Simulation summary

In2Al3N3P2 (space group R3m), -1.5% uniaxial strain along [0001]; DFT-r2SCAN; volume: 15.8 Å³ per atom